DFT results

r2SCAN run on silver iron sulfide [I-42d, no. 122], (101) slab, S-terminated, with Fe beneath, from the bulk band edges finished: electron affinity = 5.57 eV
r2SCAN+rVV10 run on Sc2Rb3Cl9 [R-3c, no. 167], (11-20) slab, Rb2Cl2-terminated, with RbCl beneath, from the bulk band edges finished: electron affinity = 2.44 eV
HSE06 run on vanadium pentoxide [Fdd2, no. 43], (110) slab, O-terminated, with O and V beneath, from the bulk band edges finished: electron affinity = 5.40 eV; vs expt.: V2O5 (Pmmn): electron affinity 6.46 eV
r2SCAN run on Mg2OS [Pmmn], (010) surface, ending in Mg2OS over Mg2OS, from the bulk band edges finished: electron affinity = 0.99 eV
HSE06 run on BiMgSr2Sb [Cmc21, no. 36], (130) slab, Sr-terminated, with Mg beneath, from the bulk band edges finished: electron affinity = 2.07 eV
r2SCAN run on CuCaF4 [I4/mcm, no. 140], (101) slab, F-terminated, with Ca beneath, from the bulk band edges finished: electron affinity = 3.90 eV
HSE06 run on VOCl [Pmmn], (001) surface, ending in Cl over V, from the bulk band edges finished: electron affinity = 4.42 eV
HSE06 run on silver bismuth tungstate [I-4, no. 82], (112) slab, O-terminated, with O beneath, from the bulk band edges finished: electron affinity = 4.01 eV
r2SCAN run on magnesium metagermanate ilmenite, (01-12) slab, O-terminated, with O and Mg beneath, from the bulk band edges finished: electron affinity = 2.42 eV
HSE06 run on ZnBa2O2F2 [I4/mmm, no. 139], (105) slab, terminated by a half layer of O, with BaF beneath, from the bulk band edges finished: electron affinity = 0.42 eV
r2SCAN run on AuAgSr2O4 [C2/m, no. 12], (010) slab, O-terminated, with 2 Sr beneath, from the bulk band edges finished: electron affinity = 1.93 eV
r2SCAN+rVV10 run on BaP4Te2 [Pnma, no. 62], (101) slab, terminated by a half layer of Te, with Ba beneath, from the bulk band edges finished: electron affinity = 3.37 eV
r2SCAN+rVV10 run on BiGeTe3 [P-31m, no. 162], (11-26) slab, terminated by Te (out of BiGeTe3), with Ge0.5Te1.5 (out of BiGeTe3), BiGe0.5Te1.5 (out of BiGeTe3), BiGeTe2 (out of BiGeTe3) and BiGeTe3 beneath, from the bulk band edges finished: electron affinity = 4.48 eV
r2SCAN+rVV10 run on Bi2Sr5O2 [P4/mmm, no. 123], (102) slab, terminated by a half layer of Sr, with Sr and Sr beneath, from the bulk band edges finished: electron affinity = 1.23 eV
HSE06 run on SnMgCu2Te4 [I-4, no. 82], (110) slab, Te-terminated, with CuMg beneath, from the bulk band edges finished: electron affinity = 5.01 eV
r2SCAN+rVV10 run on Sr3Se2S [Immm, no. 71], (001) slab, terminated by a half layer of SrS, with Sr beneath, from the bulk band edges finished: electron affinity = 1.95 eV